DFT (PBE) gives Au9Ag2PdIn3 intermetallic [P3m1] a density of states within about 0.4 eV of the Fermi level of 0.339 states/eV per atom.